With MS2, we obtain for the AlN(10-10) surface (13.6 Å thick film) an ionization potential of 5.71 eV. When AlN (P63mc) is measured, the ionisation energy is 9.5 eV (air-exposed epitaxial film, unchanged after sputter and anneal, synchrotron ARUPS).
With LDA, we obtain for a free-standing 2D crystal of Bi2Te3 in R-3m (3-layer-thick film) an ionization potential of 5.14 eV. Experimentally, Bi2Te3 (R-3m) has an ionisation energy of 5.3 eV (photoemission threshold).